crystal, symmetry, system, functional, result
O₂Sc₂Se, P3̄m1, "ε_[0001] = -2%, uniaxial", DFT (r2SCAN), E_strained − E_unstrained 3.641 meV per atom; tension-positive uniaxial stress -3.942 GPa
Al₅As₆In₂Sb, R3m, -2.25% (0001) biaxial strain, r2SCAN+D3(BJ), E_strained − E_unstrained 11.57 meV per atom; average in-plane stress (σ_xx + σ_yy)/2 (tensile > 0) -3.241 GPa